According to PBE0-D3(BJ)/SMD//B3LYP-D4, the aqueous oxidation of the Si-Sb bond of SiF3-SbH2 (a cluster model of antimony-doped silicon) by HO2⁻ (3 extra explicit H2O, [etchant] = 1 M, multistep oxidation pathway) (remark: this method missed its lab check) has an effective activation Gibbs energy at 25 °C (maximum rise above the lowest preceding minimum, reactants included) of 23.5 kJ mol⁻¹ and a decadic logarithm of the Eyring–Polanyi rate per bond in s⁻¹ at 25 °C with etchant at 1 mol dm⁻³ of 8.7.
At the r2SCAN+rVV10//rev-vdW-DF2 level, Al(acetylacetonate)(CH3)2/RuAl(110) (Al/Ru-terminated) (acac: acetylacetonate) (remark: the same calculation in rev-vdW-DF2 missed its lab check on binding energies; the slab's lower magnetic state isn't used) shows a free energy of adsorption with harmonic vibrational contributions at 200 °C and 10 Pa of -1.09 eV, a free energy of adsorption with harmonic vibrational contributions at 300 °C and 10 Pa of -0.75 eV and a free energy of adsorption with harmonic vibrational contributions at 400 °C and 10 Pa of -0.42 eV.
According to r²SCAN, an O atom (bonded to 2 In and 2 Ga; 2.70 Å from the defect) at an O vacancy with one H 2.6 Å away (charge -1; as H on metal; the missing O was bonded to 3 In; the metals nearest to the vacant site are In at 1.5 Å, In at 2.0 Å, In at 2.3 Å, Ga at 3.1 Å and Zn at 3.2 Å) in amorphous 2:3:1 indium-gallium-zinc oxide (remark: not checked against measurements; a learned potential made the glass; metals trap two of the electrons, and in HSE06 such forms are almost never as stable as charge +1; without the cell's charged background, about 0.2 eV higher per unit of positive charge; with the core hole its sign may differ) has an O 1s XPS binding energy shift (initial-state approximation) referenced to the mean of all O sites in the defect-free film of 0.35 eV and an initial-state O 1s core-level binding energy shift relative to the same atom in the defect-free structure of -0.24 eV.
At the r2SCAN + harmonic transition-state theory level, He_{i} migration in titanium disilicide (TiSi2) [Cmcm] (along the [001] axis of maximum diffusivity) (remark: not checked against measurements; the barrier within one plane is at rougher settings; most of the impurity would be trapped at vacancies, so a measured diffusivity would be lower; reaching this path from the most stable site may cost more) shows a log10 diffusivity (m²/s, T = 100 °C) of -17.0, a log10 diffusivity (m²/s, T = 400 °C) of -12.1, a log10 diffusivity (m²/s, T = 800 °C) of -9.9, an activation energy for diffusion from the Arrhenius slope at 400 °C of 0.81 eV and a log10 D_0 (D_0 in m²/s, T = 400 °C) of -6.1.
According to PBEsol ΔSCF on r2SCAN+rVV10 geometries, a surface O atom (bonded to 2 Hf, and to Si of the adsorbate; 0.3 Å above the adsorbate-free surface's top heavy atom) beside reacted SiCl4 (split into Cl3Si (on Hf and O) and Cl (on Hf)) on bare monoclinic HfO2(001) (coverage 0.95 per nm²) (remark: its lab check passed, but had no case like this; the surface is metastable, as it has a lower form; includes a rearrangement of the slab; other products may be lower) has a BE(O 1s) relative to E_vac of the surface prior to adsorption (single-line experimental calibration) of 537.41 eV and a ΔBE(O 1s) vs. the substrate peak of 1.23 eV.
According to PBEsol ΔSCF on r2SCAN+rVV10 geometries, a surface Ta atom (bonded to 5 N, and to N of the adsorbate; 0.4 Å below the adsorbate-free surface's top heavy atom; one of 2 alike) beside intact adsorbed W(NtBu)2(NMe2)2 on clean, distorted cubic TaN(100) surface (coverage 0.65 × 10¹⁴ cm⁻²) (remark: its lab check passed, but had no case like this; the thin slab distorts; the surface is metastable, as it has a lower form; the slab is probably too thin, so it may be 0.4 eV off; its calibration, in a metal, may not carry over; at best metastable, as a reacted form is lower; a bond of the surface opens) has a Ta 4f7/2 binding energy (referenced to the Fermi level, calibrated to one measured line) of 23.69 eV.
According to r²SCAN, a Ga atom (bonded to 4 O; 3.27 Å from the defect) at interstitial H (charge -1; as a hydroxyl; nearest metals Ga at 2.4 Å, Ga at 2.5 Å, In at 3.1 Å, Ga at 3.3 Å and Ga at 3.3 Å) in amorphous In-Ga-Zn oxide (In:Ga:Zn = 1:2:1) (remark: such values missed their lab check; a learned potential made the glass; metals trap two of the electrons, and in HSE06 such forms are almost never as stable as charge +1; includes a lasting rearrangement of the glass) has a C_Q(⁷¹Ga) of 19.3 MHz and a η_Q of 0.76.
According to harmonic transition-state theory on rev-vdW-DF2, elimination of one N(CH3)2 ligand from surface-bound Al(N(CH3)2)2(ethylcyclopentadienyl), leaving Al(N(CH3)2)(ethylcyclopentadienyl)* and N(CH3)2* on the Al-terminated (10-11) face of Ni2Al3 (remark: this method missed its lab check on barriers; the barrier may be far too high, as the path may not begin at the reactant's lowest pose) has a log₁₀(k_−1/s⁻¹), reverse step, per site with θ = 1 for each reacting adsorbate, T = 300 °C of 3.1 and a log10 γ at 300 °C, γ = reaction probability per gas-surface collision of 0.0.
According to HISS, Mg on Si's site next to a vacancy of Si in 4H-SiC [P63mc] (on the quasi-cubic site of Si and the quasi-cubic site of Si, net spin 1 μB at charge +1 and 0 μB at charge 0) (remark: the spin is unsure; may be a broken-symmetry spin state; the same atoms are lower as another defect; such values missed their lab check) has a full width at half maximum of the emission band at 0 K for electron capture at charge +1 of 0.45 eV.
At the RPBE-D3//r2SCAN+rVV10 level, SiMe3Cl adsorbed on GaN(10-10), with one F on each top Ga and one H on each top N (coverage 1.01 per nm², reacted: split into SiC3H9F (with F from the surface, unbound) and Cl (on Ga), 1 Si-Cl bond opened) (remark: not checked against measurements; other products may be lower) shows an adsorption energy of the reacted state relative to the gas-phase molecule (negative if exothermic) of -1.34 eV.
At the r2SCAN+rVV10 level, diamond(111), with one H on each top C atom, after replacing 9.1 H per nm² by Cl (in-plane supercell area: 0.88 nm2) shows a mean QTAIM (Bader) atomic charge in the starting surface, surface C subsequently bonded to 1 added Cl of 0.02 e, a mean Bader charge of surface C bonded to 1 added Cl, after modification of 0.10 e, a mean C–C back-bond length before modification, for back bonds that stay intact, surface C bonded to 1 of the added Cl of 1.532 Å and an avg. C-C back bond length, modified surface, intact bonds, surface C with 1 added Cl of 1.538 Å.
At the r2SCAN+rVV10 level, the band of the bend of OH bonded to Si (mixed with the Si-O stretch of OH bonded to Si; motion of the slab's own bonds; one mode per cell) at the reacting site before the step O-H* + BCl3 → O-BCl2* + HCl on SiO2(101) (α-cristobalite, 4.9 single silanols/nm²) (slab model with a cell area of 1.6 nm²) shows a weight of the assigned motion in the band of 61 %.
According to r²SCAN, HfO2 in the orthorhombic Pbcn structure with 3.12% Ca and 6.25% Nb substitution on the cation sublattice (0 GPa, Hf29Nb2CaO64 quasirandom supercell, single configuration) (remark: not checked against measurements) has an energy relative to the polar o-phase (Pca2_1) of 18.9 meV per formula unit.
At the HSE06+D3(BJ)//r2SCAN+rVV10 level, a 6-atom Fe cluster on CH3-terminated Si(111), with one CH3 per top-layer Si atom (lowest-lying isomer found, unreacted with the support) (remark: the same calculation in r2SCAN+rVV10 missed its lab check; may include a change of the surface itself; an atom lies within the surface; the lowest form lies wholly beneath the top layer; rests on an intact structure that is metastable against reacting with the surface; the flat form may be barely stable, or a saddle; its magnetic state differs between methods; the flat form isn't level) shows an energy gain per atom on clustering of isolated adatoms (positive if clustering is favorable) of 0.12 eV, an average binding energy per atom of the supported cluster, free-atom reference (positive = bound) of 2.23 eV and a fragmentation energy, N → 4 + 2 atoms, both fragments adsorbed of -0.16 eV.
According to RPBE on r2SCAN geometries, one impact of a neutral 25 eV Ar atom on rearranged form of amorphous Al2O3 with F (incident along the normal, aimed at a point 0.1 Å from the highest Al atom, on a line that passes 0.84 Å from F 1.3 Å above the top and 0.10 Å from Al at the top, slab at 0 K, at the moment of the greatest force on the projectile) (remark: not checked against measurements; one trajectory, not a mean; a learned potential made the glass) has a potential energy change ΔE_pot from the resting slab and far-off projectile of 7.00 eV.
At the HSE06 on r2SCAN geometries level, an O atom (bonded to 2 In and 1 Ga; 3.05 Å from the defect) at an O vacancy (charge 0; the missing O was bonded to 2 In and 1 Ga; nearest metals In at 1.7 Å, Ga at 1.9 Å, In at 2.4 Å, In at 3.4 Å and In at 3.4 Å) in amorphous indium gallium oxide with an atomic In:Ga ratio of 2:1 (remark: such values missed their lab check; a learned potential made the glass; it may ionize in a larger cell) shows a ¹⁷O NMR quadrupolar coupling parameter C_Q of 4.06 MHz.
At the r²SCAN level, O-site Cl in amorphous In-Zn mixed oxide ([In]:[Zn] = 1:5) (remark: a learned potential made the glass; not checked against measurements; the sites that gave a value needn't be typical) shows a width (standard deviation) of the distribution over sites of V_O filling energies (from half a molecule of Cl2, charge going from 0 to +1, E_F = E_CBM) of 0.19 eV and a width (standard deviation) of the distribution over sites of V_O filling energies (from half a molecule of Cl2, charge going from +2 to +1, E_F = E_CBM) of 0.34 eV.
According to HSE06 (partly with r2SCAN force constants) + T-matrix and Boltzmann transport, Au replacing In in indium gallium zinc oxide (ZnInGaO4) [R3m] (RTA, T = 300 K, defect concentration 1×10²⁰ cm⁻³, charge state 0, ordered model) (remark: the same calculation in r2SCAN missed its lab check; the real, disordered material conducts heat much less well) has a phonon frequency at 50% cumulative lattice thermal conductivity of 1.7 THz and a phonon MFP at 50% thermal conductivity accumulation of 180 nm.
According to TASK on r2SCAN geometries, Ge-doped AlP (F-43m, 6.25% of P sites substituted, 1.5×10²¹ cm⁻³) (neutral dopants on a regular lattice, r2SCAN cell of the dopant-free crystal, SOC off) (remark: not checked against measurements; its carriers are neither clearly free nor bound; the valence band edge is ill-defined) has a doping-induced shift of the lowest VBM-derived level of -0.391 eV, a VBM spectral weight (lowest split component) of 36 %, an energy of the second-lowest VBM-derived level in the doped crystal relative to the undoped VBM of 0.503 eV and a spectral weight of the second-lowest sublevel of the split valence band edge of 63 %.
According to PBE0-D3(BJ)//ωB97X-D3(BJ), the removal of N2 from gaseous Cr(CO)5(N2) to leave Cr(CO)5 (remark: not checked against measurements) has a bond dissociation energy (BDE) at 0 K of 0.94 eV.
According to ωB97M-V/SMD//B3LYP-D4, Si–Ge oxidation by H2O2(aq) in SiGe modeled as the SiH2(GeH3)-GeH3 cluster (pathway other than the lowest located, oxidation via two or more elementary steps, 4 additional waters treated explicitly, 1 molar etchant) (remark: this method missed its lab check; ωB97M-V's barriers for Ge and SiGe are far above those from measured etch rates) has an effective activation Gibbs energy at 25 °C (maximum rise above the lowest preceding minimum, reactants included) of 136.5 kJ mol⁻¹.
At the RPBE level, diffusion of C along the fcc Cu Σ5 (310)[001] symmetric tilt GB (remark: the same calculation in r2SCAN missed its lab check) shows a total activation energy for diffusion along [001] of 0.63 eV, a total activation energy for diffusion along [1-30] of 0.97 eV, an activation energy in the easiest direction minus the bulk value of -0.42 eV and a difference between grain-boundary and bulk activation energies plus segregation energy (lowest-barrier direction) of -1.15 eV.
At the r2SCAN on HSE06 geometries level, the Zn–Si complex (Zn_{Ga}–Si_{Ga}) in β-gallium oxide [C2/m] (charge +1, spin 1/2, on the Ga site with 4 O at a mean 1.84 Å and the Ga site with 4 O at a mean 1.84 Å, about C1 symmetry, nucleus: Ga with 4 O at 1.82 to 1.87 Å, 3.25 Å from the atom with the most spin) shows a Voronoi spin population of the atom of -0.003 electrons.
According to r2SCAN on r2SCAN+rVV10 geometries, a free-standing (001) film of 6 cation layers cut from monoclinic (P21/c) Hf0.5Zr0.5O2 (Hf and Zr in alternate planes, 2×1 cell, bare, doped with 2 Nd for Hf and 1 O vacancy per 53 Å² cell, dopants in the outermost cation layer at the face with the lower vacuum level before doping) (remark: the same calculation in r2SCAN+rVV10 missed its lab check; includes a lasting rearrangement of the host) has an E_seg, energy with the dopants at the segregated site minus that with them at the film center of -0.904 eV per Nd.
According to r2SCAN+rVV10, the ligand transfer F* + SiHCl(CH3)2 → Cl* + SiHF(CH3)2, which hands Cl to a top Y atom (originally bonded to 3 O and 3 F) on surface-fluorinated bixbyite Y2O3(111) (F coverage: 3.1 atoms/nm²) (in-plane supercell area: 1.94 nm2) has a chlorine-yttrium distance in the transition-state geometry, for the bond that forms of 4.50 Å, a silicon-fluorine distance in the transition-state geometry, for the bond that forms of 1.91 Å, a silicon-chlorine distance in the transition-state geometry, for the bond that breaks of 2.37 Å, a fluorine-yttrium distance in the transition-state geometry, for the bond that breaks of 2.44 Å and a lower bound on the imaginary frequency of the transition state of 108 1/cm.
At the r²SCAN level, Zn substituting for Al at the Σ3 (111)[1-10] symmetric tilt grain boundary in CsCl-type NiAl (substituting on the most open Al site, one solute atom per 0.57 nm²) (remark: not checked against measurements) shows a bulk-to-segregation-site energy difference for the solute, substitutional in bulk NiAl as reference (negative = exothermic segregation) of 0.05 eV.
At the ωB97M-V/C-PCM//B3LYP-D4 level, the aqueous cleavage of the Sn-O bond of Sn(OH)2F-OSn(OH)3 (a cluster model of SnO2) by HF2⁻ (3 further explicit waters, etchant at 1 mol/L, a path on which the metal first binds the new group) (remark: this method missed its lab check; the metal has fewer neighbors than in many solids, so may react far more easily than its film; the metal may hold too few waters; ωB97M-V's barriers on metals are below measured ones; forms with a further bridge, which can be much lower, were left out) shows an effective activation Gibbs energy at 25 °C (maximum rise above the lowest preceding minimum, reactants included) of 76.7 kJ mol⁻¹ and a decadic logarithm of the Eyring–Polanyi rate per bond in s⁻¹ at 25 °C with etchant at 1 mol dm⁻³ of -0.6.
According to CCSD(T)//ωB97X-D3(BJ), the gas-phase dissociative ionization e⁻ + SiBr(OMe)3 → Si(OMe)3⁺ + Br + 2 e⁻ (remark: not checked against measurements) has a reaction threshold energy from thermochemistry at 0 K of 10.45 eV.
At the LAK on r2SCAN geometries level, an O atom (bonded to 1 Ga and 2 Zn; to 1 Ga and 3 Zn without the defect; 2.87 Å from the defect) at an O vacancy (charge 0; the missing O was bonded to 1 Ga and 2 Zn; nearest metals Zn at 1.6 Å, Zn at 1.6 Å, Ga at 1.6 Å, Zn at 3.2 Å and Zn at 3.4 Å) in amorphous gallium zinc oxide with an atomic Ga:Zn ratio of 1:5 (remark: such values missed their lab check; a learned potential made the glass; the sign means little, as η is near 1) shows a ¹⁷O NMR quadrupolar coupling parameter C_Q of 4.33 MHz.
According to optB88-vdW//rev-vdW-DF2, the reaction O2* → 2 O* on Ru(0001) precovered with 9.8 CO per nm² (1.02 nm² cell) (remark: the same calculation in rev-vdW-DF2 missed its lab check on clean surfaces' barriers; any barrier to entering the layer is left out) has an E_a,app (from the gas-phase reactant) of -1.84 eV.
According to r²SCAN, Ge-doped BP (F-43m, 3.12% of P sites substituted, 1.3×10²¹ cm⁻³) (periodic dopants in charge state q = 0, undoped lattice parameters from r2SCAN) (remark: the same calculation in HSE06 missed its lab check) has a rigid-band optical mass change on switching on spin-orbit coupling (undoped host at the same hole concentration) of 1 %.
At the r²SCAN level, the vacancy–Al complex (Vac_{O}–Al_{Sc}) in cubic scandium oxide [Ia-3] (charge 0, on the Sc site with 6 O at 2.12 Å, atom: O with 1 Al at 1.97 Å and 3 Sc at 2.10 to 2.16 Å, 2.0 Å from the defect) (remark: the vacancy's electrons may be shared out unevenly) shows a QTAIM atomic charge of O in the ground state of -1.47 e and a defect-induced change in the Bader charge on oxygen of -0.09 e.